formula & symmetry & theory & remark & alloy formation enthalpy from the P2/m parent compounds CaY$_2$Te$_4$ and CaY$_2$Se$_4$ [meV atom⁻¹] \\
\hline
CaY$_2$TeSe$_3$ & Pm & PW91 & doubtful: it includes the strain energy of another functional's geometry & 7.138 \\